First-principles data

With r2SCAN, we obtain for a (0001)-oriented surface of Ni3U (space group P63/mmc) a γ_surf of 1.49 J m-2.
With PBEsol, we obtain for a (0001)-oriented surface of Pt4ThSi (space group P6/mmm) a γ_surf of 1.68 J m-2.
Calculations on the (110) surface of Zn4B6O13 (space group I-43m) with PBEsol yield a γ_surf of 1.22 J m-2.
Calculations on the (100) surface of NaAlSi6O(CN2)4N6 (space group P1) with r2SCAN yield a γ_surf of 1.23 J m-2.
With r2SCAN+rVV10, we obtain for a (01-12)-oriented surface of TiSeS (space group R3m) (remark: may be polar) a γ_surf of 0.58 J m-2.
With r2SCAN+rVV10, we obtain for the (102) surface of Zn2GeSiAs4 (space group I-42m) a γ_surf of 0.83 J m-2.
Calculations on a (112)-oriented surface of BiPb2In (space group P4/mmm) with r2SCAN+rVV10 yield a γ_surf of 0.48 J m-2.
With r2SCAN, we obtain for the (210) surface of LaAl3Sn2O8 (space group Pn-3m) (remark: perhaps lowered by a distortion) a γ_surf of 1.17 J m-2.